Computed values

We ran PBEsol on HSE06 geometries on a complex of a Si vacancy and a P dopant on a Si site (V_Si–P_Si) in 4H-SiC (4H, charge state -1, S = 1, Si(h) and Si(k) sites, approx. Cs symmetry) and found that its net spin on all the C atoms is 1.83 electrons, its net spin on all the P atoms is 0.00 electrons and its net spin on all the Si atoms is 0.17 electrons.